{"compound": "Sc2Pt3AuSi4", "space_group": "P-4m2, #115", "method": "r²SCAN", "incompressibility [GPa]": 164}
{"compound": "Ba2MnUO6", "space_group": "Fm-3m", "method": "r²SCAN+U", "opposite-spin valence band edge below the VBM [eV]": 1.60, "opposite-spin conduction band edge above the CBM [eV]": 0.21}
{"compound": "NiRuZnGa", "space_group": "Pmmm, #47", "method": "r²SCAN", "average volume per atom [Å³ per atom]": 12.7}
{"compound": "FeNi12Ga3", "space_group": "P4/mmm", "method": "r²SCAN", "free-carrier plasma frequency [eV]": 3.78, "root-mean-square Fermi velocity [×10⁵ m/s]": 3.55, "figure of merit ρ0λ [×10⁻¹⁶ Ω m²]": 14.3, "smallest principal plasma frequency [eV]": 3.19, "largest principal plasma frequency [eV]": 4.04, "product of bulk resistivity and mean free path (ρ0λ) along the optimal axis [×10⁻¹⁶ Ω m²]": 12.6}
{"compound": "Tl2Co3Cl8", "space_group": "C2/m, #12", "method": "r²SCAN+U+rVV10", "hole effective mass at 12° from the a axis [m0]": 0.76, "b-axis hole effective mass [m0]": 3.5, "hole eff. mass (12° from ab-plane normal) [m0]": 3.8}
{"compound": "Bi3SbO7", "space_group": "C222_1, #20", "method": "r²SCAN shifted to the HSE06 gap + spin-orbit coupling", "n(0)": 2.40, "ε∞": 5.77, "RI at 589 nm": 2.54, "optical anisotropy Δn in the long-wavelength limit": 0.040, "optical anisotropy Δn (589 nm)": 0.038, "Abbe number Vd": 12}
{"compound": "Y4Pd3Ag", "space_group": "Pmm2", "method": "r²SCAN", "abs. cross section per particle volume (small sphere in water, 400–700 nm) [μm²/μm³]": 26, "abs. cross section per particle volume (small sphere in water, 700–1350 nm) [μm²/μm³]": 7.0}
{"compound": "Ba7PSe5", "space_group": "Cmcm, #63", "method": "r²SCAN+rVV10", "formation enthalpy [eV atom⁻¹]": -2.04}
{"compound": "CeAm5N6", "space_group": "C2/m", "method": "r²SCAN", "n(Ce 5d) per atom summed over filled states": 1.6, "occupied Ce 5d band center relative to the Fermi level [eV]": -2.77, "n(Ce 4f) per atom summed over filled states": 0.9, "occupied Ce 4f band center relative to the Fermi level [eV]": -1.42, "n(Am 6d) per atom summed over filled states": 1.4, "occupied Am 6d band center relative to the Fermi level [eV]": -2.63}
{"compound": "Sr2GeS4", "space_group": "Pnma", "method": "r²SCAN+rVV10", "CBM effective mass [m0]": 1.10}
{"compound": "La2MgRh4Bi3", "space_group": "P-4m2, #115", "method": "r²SCAN", "mean Bader atomic volume of lanthanum [Å³]": 23.3, "mean Bader atomic volume of magnesium [Å³]": 6.6, "mean Bader atomic volume of rhodium [Å³]": 23.9, "mean Bader atomic volume of bismuth [Å³]": 25.5}
{"compound": "ScRhAuZn", "space_group": "F-43m", "method": "r²SCAN", "average Bader charge of Sc [e]": 1.64, "average Bader charge of Rh [e]": -0.90, "average Bader charge of Au [e]": -1.10, "average Bader charge of Zn [e]": 0.36}
{"compound": "Sc3Pd5Zn", "space_group": "P6_3/mcm, #193", "method": "r²SCAN", "wavelength of the reflectance dip [nm]": 480, "reflectivity at the dip wavelength [%]": 40}
{"compound": "WMn3Pt12", "space_group": "P4/mmm, #123", "method": "r²SCAN", "N(EF) with SOC [per eV per atom]": 0.68, "cohesive energy per atom with spin-orbit coupling (SOC) [eV atom⁻¹]": 5.37}
{"compound": "AgCuVO4", "space_group": "I-4", "method": "r²SCAN+U", "net magnetization [μB/atom]": 0.00}
{"compound": "Zr2Cu3AuAl2", "space_group": "P3m1", "method": "r²SCAN", "worst-axis ρ0λ [×10⁻¹⁶ Ω m²]": 20.4}
{"compound": "NaMgF3", "space_group": "Pnma", "method": "HSE", "calculated min. direct gap [eV]": 9.41, "calculated band gap with SOC [eV]": 9.41}
{"compound": "TiTaNb6", "space_group": "Amm2, #38", "method": "r²SCAN", "3d-projected local density of states at the Fermi level per eV per titanium atom": 1.71, "5d-projected local density of states at the Fermi level per eV per tantalum atom": 1.03, "4d-projected local density of states at the Fermi level per eV per niobium atom": 1.11}
{"compound": "SrBeF4", "space_group": "P2_1/c, #14", "method": "r²SCAN", "shear modulus [GPa]": 27.0, "Young modulus [GPa]": 70.4, "Poisson's ratio": 0.30, "ρ_calc [g/cm^3]": 3.88, "bulk modulus (K) [GPa]": 56.1, "Ranganathan–Ostoja-Starzewski anisotropy index": 1.3}
{"compound": "Sc6CP3", "space_group": "P2_1/c, #14", "method": "r²SCAN", "average Bader charge of Sc [e]": 1.51, "average Bader charge of C [e]": -2.50, "average Bader charge of P [e]": -2.19}
{"compound": "Zr5AsP4", "space_group": "Immm", "method": "r²SCAN", "average Bader charge of Zr [e]": 1.74, "average Bader charge of As [e]": -1.60, "average Bader charge of P [e]": -1.77}
{"compound": "TlMgPuCl6", "space_group": "P-31c", "method": "r²SCAN+rVV10", "μ_0M_s [T]": 0.22}
{"compound": "Rb4Ce3SbSe8", "space_group": "R-3m, #166", "method": "r²SCAN+rVV10", "average volume per atom [Å³ per atom]": 32.3}
{"compound": "Rb2SiSe4", "space_group": "C2/m, #12", "method": "HSE", "calculated E_gap [eV]": 2.67}